Computed values

| crystal | space group | theory | density of states within about 0.4 eV of the Fermi energy [states/eV per atom] |
|---|---|---|---|
| Ga₅MnSc₆ | Immm | r²SCAN | 0.366 |